DFT results

Q: What does HSE06 hybrid DFT give for divanadium trioxide [Immm, orthorhombic]?
A: The E_form is -2.36 eV atom⁻¹.
As measured, V2O3 (R-3c) has a formation enthalpy of -1228 kJ/mol, or -2.545 eV/atom (298 K).

Task: estimate the HSE06 hybrid DFT result for Al3Cu2W3 [P3m1, trigonal] (remark: doubtful: it includes the strain energy of another functional's geometry).
Answer: E_form 0.21 eV atom⁻¹

Task: estimate the r2SCAN meta-GGA result for WGa2 [R-3m].
Answer: E_form 0.56 eV atom⁻¹

Task: estimate the MACE-MPA-0 (machine-learned potential) result for NbZrGe2Sb2 [P4mm, tetragonal].
Answer: E_form -0.48 eV atom⁻¹

Q: What does HSE06 hybrid DFT give for AuCoSr4 [P4/mmm, tetragonal]?
A: The E_form is -0.10 eV atom⁻¹.

Task: estimate the PBEsol+D3(BJ) result for chalcopyrite Ga0.5Al0.5P (remark: doubtful: it includes the strain energy of another functional's geometry).
Answer: E_form -0.43 eV atom⁻¹

Q: What does mBEEF give for Nb2Mn3Ge [R-3m] (remark: doubtful: it includes the strain energy of another functional's geometry)?
A: The E_form is -0.14 eV atom⁻¹.

Q: What does WC give for AuIrV4 [P4/mmm, tetragonal] (remark: doubtful: it includes the strain energy of another functional's geometry)?
A: The E_form is -0.11 eV atom⁻¹.

Task: estimate the optB88-vdW result for ordered Zr0.75Ti0.25TaSi [I4mm, tetragonal] (remark: doubtful: it includes the strain energy of another functional's geometry).
Answer: E_form -0.60 eV atom⁻¹

Q: What does r2SCAN meta-GGA give for VTa2N3 [P-62c, hexagonal]?
A: The E_form is -1.27 eV atom⁻¹.

Q: What does RPA@r2SCAN give for MgLiSeCl [R3m, rhombohedral]?
A: The E_form is -1.75 eV atom⁻¹.

Task: estimate the OFR2 result for Mg3SrO4 [Pm-3m, cubic].
Answer: E_form -2.43 eV atom⁻¹

Task: estimate the HSE06 hybrid DFT result for cadmium nitride [R-3c, rhombohedral] (remark: doubtful: it includes the strain energy of another functional's geometry).
Answer: E_form 0.60 eV atom⁻¹
In the lab, Cd3N2 (anti-Tl2O3 type, Ia-3) shows a formation enthalpy of 162 kJ/mol.

Q: What does PBEsol+D3(BJ) give for ordered Mg0.5Zn0.5O [R-3m, rhombohedral]?
A: The E_form is -2.27 eV atom⁻¹.

Q: What does DFT (PBEsol) give for HfSiGe2O8 [Cmm2]?
A: The E_form is -2.34 eV atom⁻¹.

Q: What does SevenNet-0 (machine-learned potential) give for Sr3OSe2 [P-3m1]?
A: The E_form is -2.18 eV atom⁻¹.

Q: What does r2SCAN meta-GGA give for ordered Cs1.5Rb0.5Se [P-4m2, tetragonal]?
A: The E_form is -1.28 eV atom⁻¹.

Task: estimate the PET-OMat-S (machine-learned potential) result for Hf5Co [P4/mmm].
Answer: E_form -0.09 eV atom⁻¹

Task: estimate the r2SCAN meta-GGA result for BaZrPt [P4/nmm].
Answer: E_form -0.76 eV atom⁻¹

Task: estimate the HSE06 hybrid DFT result for ordered Pb2AsCl0.5Br0.5 [P2/m, monoclinic].
Answer: E_form -0.48 eV atom⁻¹

Task: estimate the r2SCAN+rVV10 result for ordered Hf0.5Zr0.5MnFeP2 [C222, orthorhombic].
Answer: E_form -0.79 eV atom⁻¹

Task: estimate the r2SCAN meta-GGA result for RhV6Si [Pm-3, cubic].
Answer: E_form -0.41 eV atom⁻¹

Q: What does TM give for NbTa2Sb [Ama2, orthorhombic] (remark: doubtful: it includes the strain energy of another functional's geometry)?
A: The E_form is -0.29 eV atom⁻¹.

Q: What does HSE06 hybrid DFT give for ordered In0.75Al0.25P0.75Sb0.25 [Pmm2, orthorhombic]?
A: The E_form is -0.34 eV atom⁻¹.

Task: estimate the DFT-LDA result for MgCd4Te5 [Imm2] (remark: doubtful: it includes the strain energy of another functional's geometry).
Answer: E_form -0.43 eV atom⁻¹

Task: estimate the BLYP result for AlCdIrTi [F-43m, cubic].
Answer: E_form -0.43 eV atom⁻¹

Q: What does r2SCAN+SOC give for ordered PdTe0.75Se1.25 [P3m1, trigonal]?
A: The E_form is -0.32 eV atom⁻¹.

Q: What does PET-OMAD-S (machine-learned potential) give for WTa3Ti2C3 [P3m1, trigonal]?
A: The E_form is -0.61 eV atom⁻¹.

Task: estimate the DFT (PBEsol) result for CaYRu2Si2 [P4mm].
Answer: E_form -0.75 eV atom⁻¹

Task: estimate the r2SCAN+D3(BJ) result for NaAuH2 [R-3m].
Answer: E_form -0.22 eV atom⁻¹

Task: estimate the RPA@r2SCAN result for ScCoNiB2 [I-4m2].
Answer: E_form -0.55 eV atom⁻¹

Q: What does r2SCAN+D3(BJ)+SOC give for Sr3Ba3S2Se4 [C2, monoclinic]?
A: The E_form is -2.43 eV atom⁻¹.